Simulation summary

With MACE-MPA-0 (machine-learned potential), we obtain for neutral V_Na (12-fold site) in Na2Be3S4 (P-6m2, #187) (27-atom cell, from the pure elements) a defect formation enthalpy ΔH_f of 1.8 eV.